With DFT-HSE06, we obtain for the Al_Si–F_O pair in alpha-quartz silica in P3_221 (in its lowest form at each charge) (remark: the supercell may bias an open shell's anisotropy; not checked against measurements) a lowest principal value of the elastic dipole (positive if it expands the crystal) (charge +1, Fermi level at the valence band top) of -1.2 eV, a middle principal value of the elastic dipole (positive if it expands the crystal) (charge +1, Fermi level at the valence band top) of 1.7 eV and a highest principal value of the elastic dipole (positive if it expands the crystal) (charge +1, Fermi level at the valence band top) of 5.4 eV. With DD-PBE0 on HSE06 geometries, we obtain for the Zr_Hf–Cu_i pair in monoclinic hafnium oxide (charge 0, spin 1/2, about C1 symmetry, nucleus: O with 1 Cu at 1.95 Å and 3 Hf at 2.11 to 2.17 Å, 4.03 Å from the atom with the most spin) (remark: this charge is never the stable one) an isotropic ¹⁷O hyperfine coupling a of -24.3 MHz, an axial ¹⁷O hyperfine coupling b (A∥ = a + 2b) of -9.38 MHz, a quadrupole coupling eQVzz/h of ¹⁷O of -2.00 MHz and a net spin on the atom (in its Voronoi cell) of 0.057 electrons.